1. rhombohedral ZnCu3Y2 [R-3m, No. 166], on the lattice of Y2Ir3Zn: r2SCAN mean distance to the nearest neighbour 2.704 Å, mean distance from the Cu site to its 12 nearest neighbours 2.893 Å
2. tetragonal SnCu6W [P4/mmm, No. 123], on the lattice of WRh6Sn: r2SCAN mean distance to the nearest neighbour 2.680 Å, mean distance from the Cu site to its 12 nearest neighbours 2.743 Å
3. tetragonal Cu3Si [P4/mmm, No. 123], on the lattice of Ru3Si: PBEsol mean distance to the nearest neighbour 2.571 Å, mean distance from the Cu site to its first shell of neighbours 2.681 Å
4. NbZr5C6 [P-3m1], on the lattice of NbTi5C6: r2SCAN mean distance to the nearest neighbour 2.170 Å, mean distance from the Zr site to its 6 nearest neighbours 2.188 Å
5. orthorhombic NiSr2P [Amm2, No. 38], on the lattice of Ca2NiP: r2SCAN mean distance to the nearest neighbour 2.550 Å, mean distance from the Sr site to its 13 nearest neighbours 3.288 Å
6. monoclinic TiSeTe [C2/m, No. 12], on the lattice of HfSeTe: r2SCAN+rVV10 mean distance to the nearest neighbour 2.657 Å, mean distance from the Ti site to its 6 nearest neighbours 2.709 Å
7. tetragonal Ni3Fe [I4/mmm, No. 139], on the lattice of FePd3: r2SCAN mean distance to the nearest neighbour 2.723 Å, mean distance from the Ni site to its 12 nearest neighbours 2.730 Å
8. cubic NbGaO4 [F-43m, No. 216], on the lattice of AlNbO4: HSE06 mean distance to the nearest neighbour 1.778 Å, mean distance from the Ga site to its 4 nearest neighbours 1.774 Å